First-principles data

MACE-MPA-0 (machine-learned potential) run on monoclinic ordered K0.5Na0.5RuO3 (C2/c) (remark: not the ground state; doubtful: it relaxed to a cell whose proportions differ from the given one's by over 8%) finished: shear modulus (Hill average) = 9.48 GPa, Young's modulus (Hill average) = 25.88 GPa, Poisson's ratio (Hill average) = 0.365, longitudinal speed of sound in a polycrystal = 3.711 km/s, transverse speed of sound in a polycrystal = 1.710 km/s, elastic Debye temperature = 217.0 K
r2SCAN50 run on HgPbSSe (P2/m) finished: calculated band gap = 3.91 eV
LDA run on monoclinic CrSb3Se4S4 (C2/m) (remark: doubtful: it includes the strain energy of another functional's geometry) finished: formation energy = -0.30 eV/atom
MS1 run on WNi6Ga (P4/mmm), In substituting for Ga, 1 in 4 (remark: doubtful: it includes the strain energy of another functional's geometry) finished: substitution energy = 1.11 eV
PBEsol run on tetragonal intermetallic Sr4Ag(001) slab (I4/m), 6.0 Å thick layer finished: calculated band gap = 0.00 eV
HSE06 run on Cs3TeO4F (P-43m) finished: calculated widest gap near the Fermi level = 5.059 eV, calculated gap between filled and empty levels = 5.059 eV
r2SCAN run on Zr2Ti3Ge4 (P21/c), (100) surface, 13.0 Å film finished: surface energy = 1.75 J/m2
LDA run on hexagonal intermetallic YNi2In(10-10) slab (P6_3/mmc), 7.5 Å thick layer finished: calculated band gap = 0.00 eV
r2SCAN run on monoclinic ordered SnSi2.5Ge0.5C3 (Cm), Ga_Si defect (site 2 of 5), Ga doping level: 6.67% finished: lattice constant a = 11.17 Å, lattice constant b = 3.204 Å, lattice constant c = 10.13 Å, mean distance from the doped site to its 3 nearest neighbours = 2.022 Å, change in volume per atom = 0.624 %
r2SCAN run on ZnAlNO (Pca21) finished: lattice constant a = 5.480 Å, lattice constant b = 6.316 Å, lattice constant c = 5.100 Å, density = 4.605 g/cm³, mean distance to the nearest neighbour = 1.868 Å, mean distance from Al to its 4 nearest neighbours = 1.858 Å
HSE06 run on trigonal AlB3P2As2 (P3m1) finished: density of states within about 0.2 eV of the Fermi level = 0.067 states/eV per atom
HSEsol run on triclinic intermetallic CaAu10Cu2 (P-1) finished: density of states within about 0.4 eV of the Fermi level = 0.230 states/eV per atom
PET-OMAD-S (machine-learned potential) run on Si8C2Sn5Ge (Amm2) finished: formation energy = 0.33 eV/atom
HSE06 run on platinum monoboride, slab model of the (100) surface, thickness: approx. 8 Å finished: work function = 5.07 eV
HSEsol run on YScIr (Pnma), (001) surface, 4.3 Å film finished: work function = 2.78 eV
HSE06 run on monoclinic rubidium tetrabromoaurate(001) slab (P2_1/c), 13.1 Å thick layer finished: electron affinity = 5.02 eV